Computed values

LDA gives a neutral missing aluminum atom (VAl) (next to 11 Al and 1 Cu) in Al₇Cu (#1) (32-atom cell, Cu-rich) (remark: doubtful: it includes the strain energy of another functional's geometry) an energy of formation of 0.6 eV.

PET-OMat-S (machine-learned potential) gives a neutral missing silver atom (VAg) in CoAgRb₂Cl₆ (#225) (40-atom cell, from the pure elements) an energy of formation of 0.5 eV.

GGA-PBEsol predicts that a neutral missing hydrogen atom (VH) in H₂Pb₃O₃I₂ (#2) (40-atom cell, from the pure elements) has an energy of formation of 2.1 eV.

LDA gives neutral antisite boron on the aluminum sublattice (BAl) (site 1 of 5) in Al₅BN₃As₃ (#156) (48-atom cell, from the pure elements) (remark: doubtful: it includes the strain energy of another functional's geometry) an energy of formation of 3.7 eV.